When an added Nb atom in a-Ta<sub>50</sub>Si<sub>20</sub>N<sub>30</sub> (optimized from starting points in the largest free-volume pockets, avg. over sites) is calculated with r²SCAN (remark: not checked against measurements; a learned potential made the glass; an estimate, as the glass settled further at some sites), the formation energy in the Nb-rich limit (bulk Nb reference) is 0.02 eV. We ran PBEsol on r2SCAN geometries on substitutional Co on the Ni site (Co<sub>Ni</sub>) in Ni<sub>3</sub>Si (space group Pm-3m) (remark: not checked against measurements) and found that its heat of solution of cobalt (references: bulk Co and bulk Ni) is 0.34 eV. When substitutional In on the Hf site (In<sub>Hf</sub>) in HfC (space group Fm-3m) is calculated with PBEsol on r2SCAN geometries (remark: not checked against measurements), the heat of solution of indium (references: bulk In and bulk Hf) is 6.37 eV. We ran r²SCAN on Rh in an interstitial position (Rh<sub>i</sub>) in TiAlN<sub>2</sub> (space group I4<sub>1</sub>/amd) (atomically ordered alloy) (remark: not checked against measurements) and found that its Rh defect formation energy (reference: elemental bulk Rh) is 8.34 eV. We ran optB86b-vdW on r2SCAN geometries on substitutional Os on the Si site (Os<sub>Si</sub>) in WSi<sub>2</sub> (space group I4/mmm) (Δμ<sub>i</sub> ≤ 0 and vacancy E<sub>f</sub> ≥ 0 as the only bounds on the rich limits, no limits from other compounds) (remark: not checked against measurements; may not be converged with the cell's size) and found that its Os impurity formation energy in the W-rich limit, referenced to bulk Os is 3.09 eV and its Os impurity formation energy in the Si-rich limit, referenced to bulk Os is 3.55 eV. When one H2 molecule in Na<sub>2</sub>Si<sub>2</sub>O<sub>5</sub> in the amorphous state (min.-energy site, 1 cell, d(center–nearest atom) = 2.32 Å in pristine glass, min. contact d(H···O) = 2.33 Å) is calculated with r2SCAN+rVV10 (remark: not checked against measurements; a learned potential made the glass), the solution energy (relative to the free gas, negative if bound) is -0.14 eV and the ZPE correction to the solution energy is 0.11 eV. When substitutional W on the Al site (W<sub>Al</sub>) in AuAl<sub>2</sub> (space group Fm-3m) is calculated with PBEsol on r2SCAN geometries (remark: not checked against measurements), the heat of solution of tungsten (references: bulk W and bulk Al) is 3.29 eV. When S trapped at a vacancy of Si in RhSi (space group Pnma) (S next to 6 Rh and 2 Si, including the vacancy's formation, S taken from H2S with release of H2, removed Si referred to the pure element) is calculated with PBEsol on rescaled r2SCAN geometries (remark: not checked against measurements), the solution energy without ZPE correction is 1.60 eV and the impurity solution energy after r2SCAN zero-point correction is 1.52 eV. When Ti on Nb's site in NbSi2 (space group P6222) (rich limits set by the pure elements or spontaneous vacancies, ignoring other compounds) is calculated with r²SCAN (remark: not checked against measurements), the Ti impurity formation energy in the Nb-rich limit, referenced to bulk Ti is -0.03 eV and the Ti impurity formation energy in the Si-rich limit, referenced to bulk Ti is -1.64 eV. When helium trapped by the niobium vacancy in NbAl<sub>3</sub> (space group I4/mmm) (12-fold Al-coordinated He, E<sub>f</sub>(V_Nb) included, relative to He(g) and removed Nb in its elemental phase) is calculated with r2SCAN+rVV10 on rescaled r2SCAN geometries (remark: not checked against measurements), the solution energy without ZPE correction is 3.82 eV and the impurity solution energy after r2SCAN zero-point correction is 3.90 eV. We ran r²SCAN on an added B atom in a-Ru<sub>50</sub>Ti<sub>50</sub> (optimized from starting points in the largest free-volume pockets, avg. over sites) (remark: not checked against measurements; a learned potential made the glass; an estimate, as the glass settled further at some sites) and found that its formation energy in the B-rich limit (bulk B reference) is -0.72 eV and its transition-state solution energy for the easiest hop, relative to bulk boron is 0.07 eV. When Zn in an interstitial position (Zn<sub>i</sub>) in Ta (space group P4<sub>2</sub>/mnm) is calculated with r²SCAN (remark: not checked against measurements), the Zn defect formation energy (reference: elemental bulk Zn) is 2.79 eV.